La5Pt2In4 in Pbam
functional: DFT-r2SCAN
mean Bader basin volume (La): 24.1 Å³
mean Bader basin volume (Pt): 28.4 Å³
mean Bader basin volume (In): 32.5 Å³

ordered Zr0.5Ti1.5Co in Cmcm
functional: DFT-r2SCAN
theoretical band gap: 0.00 eV

BaIn2P2 in P63/mmc
functional: r2SCAN+rVV10
elastic constant (C11): 101 GPa
elastic constant (C12): 31.5 GPa
elastic constant (C13): 31.5 GPa
elastic constant (C33): 109 GPa
elastic constant (C44): 34.0 GPa

lizardite Mg3Si2O5(OH)4 in P6_3cm
functional: r2SCAN+rVV10
electrons per atom (filled shells, H 1s): 0.3
band centre from the valence band top (filled shells, H 1s): -5.20 eV
electrons per atom (filled shells, Si 3p): 0.9
band centre from the valence band top (filled shells, Si 3p): -5.21 eV
electrons per atom (filled shells, O 2p): 5.3
band centre from the valence band top (filled shells, O 2p): -2.80 eV